Computed values

## TaW [Pm-3m]
MACE-MPA-0 (machine-learned potential) results
energy relative to the Cmmm order: -37.62 meV/atom

## Mg4S2SeTe [Imma], Imma order with 46% unlike pairs
PBEsol results
energy relative to the Cmmm order: -24.12 meV/atom

## VW [Pm-3m]
r²SCAN results
remark: doubtful: it includes the strain energy of another functional's geometry
energy relative to the Cmmm order: -2.210 meV/atom